We ran r2SCAN on HSE06 geometries on a nearest-neighbor C_Si–v_O pair in low quartz (SiO2) (charge -1, spin 1/2, about C1 symmetry, nucleus: Si with 3 O at 1.61 to 1.65 Å and 1 C at 1.87 Å, 1.87 Å from the atom with the most spin) and found that its spin density integrated over the atom's Voronoi cell is 0.041 electrons.

When a F_i center in zinc-blende Si0.5Ge0.5 (an ordered alloy, charge 0, spin 1/2, about Cs symmetry, nucleus: Si with 4 Ge at 2.38 to 2.40 Å, 5.51 Å from the atom with the most spin, mean of 2 alike) is calculated with DD-PBE0 on HSE06 geometries (remark: this charge is never the stable one), the spin density integrated over the atom's Voronoi cell is 0.023 electrons.